DFT results

crystal, space group, functional, result
MgNiP₂O₇, #2, r2SCAN+U, Neel temperature 4.2 K; mean field temperature 8.9 K; Curie Weiss temperature -8.8 K; magnon bandwidth 2.3 meV; fastest magnon speed 1.4 km/s; slowest magnon speed 0.35 km/s
CdPdF₆, #148, r²SCAN, bulk over shear modulus 1.86; longitudinal sound speed 3.32 km/s; transverse sound speed 1.86 km/s; mean sound speed 2.07 km/s; Debye temperature 259 K; minimum lattice thermal conductivity 0.69 W/(m K)
Ca4Mg4Fe3H22, P-43m, HSE06, computed least direct gap 3.82 eV; computed band gap with spin-orbit coupling 3.80 eV
RaYb₂Mn₂O₇, #139, r2SCAN+U, net moment 0.00 μB per atom
Ba₃Sr₅Cu₄Co₄O₂₄, #8, r2SCAN+U, energy of formation -1.71 eV per atom
Ba2PuNbO6, C2/m, HSE06, computed band gap 1.70 eV
K₅CuO₂Se, #123, r2SCAN+rVV10, computed band gap 1.41 eV
V₄SnC₂P, #187, r²SCAN, mean Bader basin volume (V) 9.0 Å³; mean Bader basin volume (Sn) 22.7 Å³; mean Bader basin volume (C) 11.3 Å³; mean Bader basin volume (P) 16.6 Å³
C₁₁H₁₂CuMoN₂O₉P₂, #2, r2SCAN+rVV10 shifted to the HSE06 gap, refractive index at 589 nm (at 28° from a) 1.71; refractive index at 589 nm (at 17° from c) 1.91; refractive index at 589 nm (at 27° from b) 2.00
Li4BiInO6, C2, r²SCAN, energy above hull 0.0 meV/atom; cohesive energy 4.10 eV/atom; density 5.91 g/cm³; formation energy with spin-orbit coupling -1.730 eV/atom
Ba₃WO₅Br₂, #63, r²SCAN, distance to the next valence band 0.07 eV
ZrIn, #123, r²SCAN, elastic constant (C11) 172 GPa; elastic constant (C12) 56.7 GPa; elastic constant (C13) 75.9 GPa; elastic constant (C33) 147 GPa; elastic constant (C44) 84.6 GPa; elastic constant (C66) 33.0 GPa